Simulation summary

CaAuAs (P-6m2), +2.4% uniaxial strain along [1-100], other dimensions held / DFT-r2SCAN / optical reflectance for 589 nm light 41.66 % / refractive index at 589 nm 3.926 / optical extinction coefficient at a wavelength of 589 nm 1.628 / refractive index at 193 nm 1.698 / optical extinction coefficient at a wavelength of 193 nm 1.521
α-PbO2-type stannic oxide (Pbcn), -4.5% biaxial strain in the (100) plane, other dimensions held / HSE06+BSE / optical reflectance for 589 nm light 11.09 % / refractive index at 589 nm 1.998 [experiment: unstrained SnO2 (P42/mnm): refractive index = 2 (mean index)]
Lu2Ni4InSi3 (P-4m2), on the lattice of La2Ni4InSi3 / DFT-PBEsol / optical reflectance for 589 nm light 52.23 % / refractive index at 589 nm 2.341 / optical extinction coefficient at a wavelength of 589 nm 2.905 / refractive index at 193 nm 1.490 / optical extinction coefficient at a wavelength of 193 nm 2.295
LaScAl2O6 (P-3m1), +0.5% uniaxial strain along [11-20] / G0W0+BSE / optical reflectance for 589 nm light 11.98 % / refractive index at 589 nm 2.059
W2Ru (I4/mmm) / r2SCAN+rVV10 / optical reflectance for 589 nm light 58.82 % / refractive index at 589 nm 2.931 / optical extinction coefficient at a wavelength of 589 nm 3.608 / refractive index at 193 nm 1.615 / optical extinction coefficient at a wavelength of 193 nm 3.406
V3B2 (P4/mbm), +1.6% biaxial strain in the (001) plane / DFT-r2SCAN (remark: doubtful: two programs disagree under PBEsol) / optical reflectance for 589 nm light 53.78 % / optical extinction coefficient at a wavelength of 589 nm 3.159 / optical extinction coefficient at a wavelength of 193 nm 2.572
HgSiSe (P21/m) / DFT-PBEsol / optical reflectance for 589 nm light 67.40 % / refractive index at 193 nm 1.406 / optical extinction coefficient at a wavelength of 193 nm 1.874
CaNbVO6 (Cm), +4.5% shear strain between [010] and [100] / DFT-PBEsol (remark: doubtful: two programs disagree under PBEsol) / optical reflectance for 589 nm light 20.08 % / optical extinction coefficient at a wavelength of 193 nm 1.390